Formula & Space group & System & Theory & Remark & Result \\
\hline
Ni$_2$Pd$_3$PtSi$_3$ & Amm2 & - & GGA-PBE & - & density of states within about 0.2 eV of the Fermi level 0.212 states/eV per atom \\
ZnCuS$_2$ & P3m1 & (11$\bar{2}$0) slab, film thickness 9.4 Å & r²SCAN & - & density of states within about 0.2 eV of the Fermi level 0.535 states/eV per atom \\
MoP2 & C2/m & - & GGA-PBEsol & - & density of states within about 0.2 eV of the Fermi level 0.223 states/eV per atom \\
Pt2S2SeTe & P3m1 & - & GGA-PBE & - & density of states within about 0.2 eV of the Fermi level 0.246 states/eV per atom \\
Co$_2$ThAs$_2$ & P4/nmm & (100) slab, film thickness 8.3 Å & LDA & - & density of states within about 0.2 eV of the Fermi level 0.824 states/eV per atom; spin polarisation near the Fermi level 3.02 %; largest spin moment on one atom 0.266 μB \\
MoHfN$_2$ & P$\bar{6}$m2 & (11$\bar{2}$0) slab, film thickness 7.3 Å & GGA-PBEsol & - & density of states within about 0.2 eV of the Fermi level 0.546 states/eV per atom \\
WTi & Cmmm & (010) slab, film thickness 11.3 Å & GGA-PBE & - & density of states within about 0.2 eV of the Fermi level 1.378 states/eV per atom \\
ZnMg$_2$ & C2/c & (110) slab, film thickness 8.6 Å & WC & - & density of states within about 0.2 eV of the Fermi level 0.477 states/eV per atom \\
Ta$_2$PdS$_2$Se$_4$ & Cm & free-standing 2D crystal, 2-layer-thick film & GGA-PBEsol & - & density of states within about 0.2 eV of the Fermi level 0.145 states/eV per atom \\
Fe3Co2 & Fmmm & (010) surface, 7.9 Å film & r²SCAN & - & density of states within about 0.2 eV of the Fermi level 0.659 states/eV per atom; spin polarisation near the Fermi level -62.13 %; largest spin moment on one atom 2.907 μB \\
rutile VO2 & P42/mnm & (100) surface, 4.5 Å film & r²SCAN & - & density of states within about 0.2 eV of the Fermi level 0.357 states/eV per atom; spin polarisation near the Fermi level 100 %; largest spin moment on one atom 1.102 μB \\
InAg & C2/m & (100) slab, film thickness 4.9 Å & GGA-PBE & doubtful & density of states within about 0.2 eV of the Fermi level 0.464 states/eV per atom \\
AgAl3 & - & (010) film, about 12 Å thick ({110} on the underlying cubic axes), with Cu for the outermost Ag & PW91 & doubtful & density of states within about 0.2 eV of the Fermi level 0.488 states/eV per atom \\
Cr3TaCN3 & P3m1 & (11-20) surface, 4.1 Å film & GGA-PBE & doubtful & density of states within about 0.2 eV of the Fermi level 0.793 states/eV per atom \\
SnTiS$_2$Se$_2$ & P2/m & free-standing 2D crystal, 1-layer slab & LDA & - & density of states within about 0.2 eV of the Fermi level 0.216 states/eV per atom \\
WMo2 & C2/m & (010) surface, 4.4 Å film & r²SCAN & - & density of states within about 0.2 eV of the Fermi level 0.989 states/eV per atom \\
Al$_3$CuTi & P3m1 & (11$\bar{2}$0) slab, film thickness 8.3 Å & GGA-PBEsol & - & density of states within about 0.2 eV of the Fermi level 0.717 states/eV per atom \\
4H-elemental silver & P6$_3$/mmc & (0001) slab, film thickness 7.3 Å & LDA & - & density of states within about 0.2 eV of the Fermi level 0.306 states/eV per atom \\
CoMoTa$_2$ & Fm$\bar{3}$m & (110) slab, film thickness 4.5 Å & GGA-PBE & - & density of states within about 0.2 eV of the Fermi level 1.304 states/eV per atom; largest spin moment on one atom 0.001 μB \\
Hf$_2$CN & Pmmn & (010) slab, film thickness 9.1 Å & LDA & - & density of states within about 0.2 eV of the Fermi level 0.147 states/eV per atom \\
MoReS4 & Cm & - & PBE+D3(BJ) & - & density of states within about 0.2 eV of the Fermi level 0.439 states/eV per atom \\
CaF2-type cobalt disilicide & - & - & GGA-PBE & - & density of states within about 0.2 eV of the Fermi level 0.342 states/eV per atom; mean Fermi velocity 7.451 10⁵ m/s \\
AlCuCoTi & P4mm & (110) slab, film thickness 4.0 Å & GGA-PBE & - & density of states within about 0.2 eV of the Fermi level 0.849 states/eV per atom \\
hcp Pb & P63/mmc & (0001) surface, 8.7 Å film & optB88-vdW & - & density of states within about 0.2 eV of the Fermi level 0.902 states/eV per atom \\